Computed values

| formula | space group | method | remark | mean distance d_avg of the 12 nearest atoms from the Mn site [Å] |
|---|---|---|---|---|
| Mn2 Ni3 Pd1 | No. 10 | PBEsol | - | 2.587 |
| Mn4CoIr7 | C2 | PBEsol | not the ground state; doubtful | 2.618 |
| Fe2 Mn3 Pd4 | No. 12 | PBEsol | not the ground state | 2.687 |
| Fe4 Mn3 Pt1 | No. 12 | PBEsol | doubtful | 2.495 |
| Cu2 Mn1 | No. 11 | PBEsol | - | 2.552 |
| Fe2 Mn1 Ni2 Pt2 | No. 12 | PBEsol | - | 2.600 |
| Fe2CoMn3 | P2/m | r2SCAN | not the ground state; doubtful | 2.430 |